Formula; Space group; Case; Functional; Remark; Result; experiment
HfPtSi; F-43m; -; HSE; -; computed Eg (direct) 2.832 eV; -
BaO3Sr2; Immm; -; r2SCAN+rVV10; -; computed Eg (direct) 2.890 eV; -
CaF6InV; P312; -1.5% [0001] uniaxial strain; HSEsol; -; net spin moment 0.22 Bohr magnetons per atom; -
Cs2SrGe2Se2S2; C2/m; -; mTASK; -; harmonic mean of the directional hole effective masses 0.786 mₑ; -
W2IrRu; P4/mmm; -; HSE; -; computed VBM–CBM gap 0.00 eV; -
CaGa2NiRu; I-4m2; -; SevenNet-l3i5 (machine-learned potential); -; mean atomic volume 18.1 A^3/atom; -
rhombohedral BaO3Ti; R3m; +1% [11-20] uniaxial strain; vdW-DF3-opt2; -; "E_strained − E_unstrained 0.559 meV atom⁻¹; applied uniaxial stress (σ > 0 for tension) 1.372 GPa"; -
PdAu7; Fm-3m; -; GGA-PBEsol; -; "softest optical mode frequency at q = 0 (negative if unstable) 61.52 cm^-1; electron-phonon mass enhancement parameter λ 0.150; electronic mean free path at T = 300 K 35.14 nm"; -
GeO14Sc4Si3; Pm; -; r²SCAN; -; ⟨d⟩ from the Sc site to its 7 NNs 2.216 Å; -
CdK2S4Sn; C2; -; r2SCAN+D3(BJ)-ATM; -; low-frequency dielectric constant 8.6; -
A-La2O3; -; -; GW (G0W0@r2SCAN); -; computed Eg (direct) 5.843 eV; La2O3 (C-form, Ia-3): optical gap 5.6 eV (film, onset of strong absorption, UV absorption edge)
In2NP; P3m1; under biaxial strain of +1.5% in the (0001) plane; SevenNet-0+D3(BJ) (machine-learned potential); -; mean atomic volume 20.5 A^3/atom; -
Ga3In3N8Sc2; P3m1; -; PET-MAD-S 1.6 (machine-learned potential); -; softest optical mode frequency at q = 0 (negative if unstable) 42.25 cm^-1; -
CuGeMgPd; F-43m; -; GAM; -; formation energy from the elements -0.33 eV atom⁻¹; -
PdTiZr; P4/nmm; -; PET-OMat-S (machine-learned potential); doubtful: it relaxed to a cell whose proportions differ from the given one's by over 8%; formation energy from the elements -0.46 eV atom⁻¹; -
Ge2HfO8Zr; Cm; at 20 gigapascals; r²SCAN; -; "maximum first-shell bond length around oxygen 2.138 Å; (V − V0)/V0 -8.463 %"; -